Calculated properties

* CaAl2Si2-type BaCd₂As₂: r2SCAN's bands fitted to HSE06's (with spin-orbit coupling) HSE06+SOC band gap of the bands used 0.89 eV
* Zn₂GaSbO₆ in R3, rhombohedral, temperature: 300, bands: hse06, carriers: electrons, doping: 19: r2SCAN's bands fitted to HSE06's (with spin-orbit coupling) HSE06+SOC band gap of the bands used 3.48 eV